chalcopyrite silver indium disulfide in I-42d, +2.25% biaxial strain in the (001) plane / PET-OMAD-S (machine-learned potential) / energy relative to the unstrained cell: 2.975 meV/atom / mean in-plane stress, positive in tension: 0.857 GPa
silicon(IV) oxide in Cc, +1.5% biaxial strain in the (001) plane / r²SCAN / energy relative to the unstrained cell: 0.786 meV/atom / mean in-plane stress, positive in tension: 0.880 GPa
Al2Co4MoTa in P4/mmm, -1.5% biaxial strain in the (001) plane / MACE-MPA-0 (machine-learned potential) / energy relative to the unstrained cell: 0.688 meV/atom / mean in-plane stress, positive in tension: -0.579 GPa
BiSn2Pd8 in C2/m, +0.8% uniaxial strain along [100] / PET-OMAD-S (machine-learned potential) / energy relative to the unstrained cell: 0.254 meV/atom / uniaxial stress, positive in tension: 0.615 GPa
Sb2InSn in P4/mmm, -2% biaxial strain in the (001) plane / r2SCAN-L (remark: doubtful) / energy relative to the unstrained cell: 11.85 meV/atom
Au3Ta2 in I4/mmm, -1% uniaxial strain along [100] / PET-OMAD-S (machine-learned potential) / energy relative to the unstrained cell: 0.645 meV/atom / uniaxial stress, positive in tension: -1.177 GPa
2H-CuScO2 in P6_3/mmc, +2.4% shear strain between [1-100] and [11-20] / rigid-ion Morse (force field) / energy relative to the unstrained cell: 1.784 meV/atom / shear stress: 1.877 GPa
IrCr5 in P4/mmm, +3% biaxial strain in the (001) plane, other dimensions held / MACE-MPA-0 (machine-learned potential) / energy relative to the unstrained cell: 29.98 meV/atom / mean in-plane stress, positive in tension: 12.18 GPa
Ba2Bi2O5 in Ima2, -3% biaxial strain in the (001) plane / PBEsol / energy relative to the unstrained cell: 15.37 meV/atom / mean in-plane stress, positive in tension: -4.337 GPa
Ga4P2AsSb in P3m1, +3% biaxial strain in the (0001) plane, other dimensions held / GFN1-xTB (tight binding) / energy relative to the unstrained cell: 18.66 meV/atom / mean in-plane stress, positive in tension: 3.805 GPa
indium mononitride, +2.25% biaxial strain in the (0001) plane, other dimensions held / GFN1-xTB (tight binding) / energy relative to the unstrained cell: 9.115 meV/atom / mean in-plane stress, positive in tension: 3.561 GPa
K4HgP2 in R-3m, +1% biaxial strain in the (11-20) plane, other dimensions held / PBEsol / energy relative to the unstrained cell: 0.917 meV/atom / mean in-plane stress, positive in tension: 0.443 GPa
Sc3S2 in R-3m, -3% biaxial strain in the (10-10) plane / r²SCAN / energy relative to the unstrained cell: 21.45 meV/atom / mean in-plane stress, positive in tension: -5.785 GPa
wolframite-type gallium orthotantalate, +3% biaxial strain in the (001) plane / PBEsol / energy relative to the unstrained cell: 19.62 meV/atom / mean in-plane stress, positive in tension: 9.304 GPa
PuCo2Si2 in Fmmm, +0.75% uniaxial strain along [100] / MACE-MPA-0 (machine-learned potential) / energy relative to the unstrained cell: 0.412 meV/atom / uniaxial stress, positive in tension: 1.163 GPa
Bi2TeI in R-3m, -0.8% biaxial strain in the (0001) plane / SevenNet-l3i5+D3(BJ) (machine-learned potential) / energy relative to the unstrained cell: 0.563 meV/atom / mean in-plane stress, positive in tension: -0.310 GPa
RbCl2 in I4/mmm, +3% biaxial strain in the (110) plane / PET-MAD-S 1.6 (machine-learned potential) / energy relative to the unstrained cell: 5.591 meV/atom / mean in-plane stress, positive in tension: 0.779 GPa
red lead (Pb3O4), +2% biaxial strain in the (100) plane, other dimensions held / PBEsol / energy relative to the unstrained cell: 3.830 meV/atom / mean in-plane stress, positive in tension: 1.936 GPa
WMo3Zr2O16 in P1, +1% biaxial strain in the (001) plane, other dimensions held / PET-OMAD-S (machine-learned potential) / energy relative to the unstrained cell: 1.938 meV/atom / mean in-plane stress, positive in tension: 2.333 GPa
AgK5O2Se in P4/mmm, +2% uniaxial strain along [001], other dimensions held / PBEsol / energy relative to the unstrained cell: 1.928 meV/atom / uniaxial stress, positive in tension: 1.113 GPa
tetragonal strontium tin oxide in I4/mcm, -3.6% uniaxial strain along [110] / MACE-MPA-0 (machine-learned potential) / energy relative to the unstrained cell: 12.03 meV/atom / uniaxial stress, positive in tension: -8.030 GPa
AlIn6Sb7 in R3m, +2% uniaxial strain along [0001] / PET-OMAD-S (machine-learned potential) / energy relative to the unstrained cell: 2.872 meV/atom / uniaxial stress, positive in tension: 1.358 GPa
FeCrH in Pmma, +1.5% biaxial strain in the (100) plane, other dimensions held / r²SCAN (remark: doubtful) / energy relative to the unstrained cell: 7.270 meV/atom
lithium azide in R-3m, +2.25% shear strain between [0001] and [1-100] / LDA / energy relative to the unstrained cell: -0.454 meV/atom / shear stress: -0.606 GPa
Ge3SeTe2 in Pmmn, +2% biaxial strain in the (100) plane, other dimensions held / PBEsol / energy relative to the unstrained cell: 6.268 meV/atom / mean in-plane stress, positive in tension: 2.096 GPa
thallium hexachlorostannate in Fm-3m, +0.75% biaxial strain in the (001) plane / PET-OMat-S (machine-learned potential) / energy relative to the unstrained cell: 0.151 meV/atom / mean in-plane stress, positive in tension: 0.107 GPa
Cu2SnTe3 in Cmc21, +2% biaxial strain in the (001) plane / MACE-MPA-0 (machine-learned potential) / energy relative to the unstrained cell: 5.297 meV/atom / mean in-plane stress, positive in tension: 1.394 GPa
Sn2InCuO6 in R3, +2% uniaxial strain along [11-20] / PBEsol / energy relative to the unstrained cell: 2.759 meV/atom / uniaxial stress, positive in tension: 3.695 GPa
α-GeSe in Pnma, -1.5% biaxial strain in the (001) plane / rev-vdW-DF2 / energy relative to the unstrained cell: 1.371 meV/atom / mean in-plane stress, positive in tension: -0.641 GPa
LaCsSTe in R3m, -3.6% biaxial strain in the (0001) plane, other dimensions held / PBEsol / energy relative to the unstrained cell: 25.74 meV/atom / mean in-plane stress, positive in tension: -3.235 GPa
CsPbBr3 in Cmcm, -1% uniaxial strain along [100] / PET-OMat-S (machine-learned potential) / energy relative to the unstrained cell: 0.272 meV/atom / uniaxial stress, positive in tension: -0.211 GPa
Sn2Pb4S3Se3 in Cm, -0.5% biaxial strain in the (100) plane / PBEsol / energy relative to the unstrained cell: 0.292 meV/atom / mean in-plane stress, positive in tension: -0.355 GPa